## SnAt₂ (space group P6₃mc), 2D form, thickness 1 layer
TASK results
EA: 3.0 eV